Calculated properties

At the rev-vdW-DF2 level, a parallel bilayer of Bi2Se3 in AbCaB AbCaB stacking (sites lettered from the bottom, anions in capitals) (remark: not checked against measurements) shows a valence-band maximum (VBM) vs. vacuum above the slab of -5.859 eV and a conduction band edge E_c relative to the vacuum level on the upper side of -5.258 eV.